* amorphous SiO2 with 4.1 OH per nm², reaction O-H* + Ru(tmm)(CO)3 → O-Ru(CO)3(tmm·H)* (Ru(tmm)(CO)3 = tricarbonyl(trimethylenemethane)ruthenium) at a full inhibitor layer of 2,2,6,6-tetramethyl-3,5-heptanedione (enol) (bound by Hthd + OH* → C11H19O2* + H2O; 1.4 per nm²), 1.45 nm² cell: rev-vdW-DF2//r2SCAN+rVV10 (remark: not checked against measurements; one patch of a glass that a learned potential made; the reference layer relaxed to a lower form; the slab has a lower form) energy change of reaction from isolated reactants to adsorbed products 0.76 eV
* clean molybdenum (110) surface, reaction nPrCOOH → C4H7O2* + H* (by C-H scission; nPrCOOH = butanoic acid), 1.12 nm² surface unit cell: RPBE//r2SCAN+rVV10 (remark: not checked against measurements) energy of the adsorbed products relative to the separated reactants, with surface annealing -0.24 eV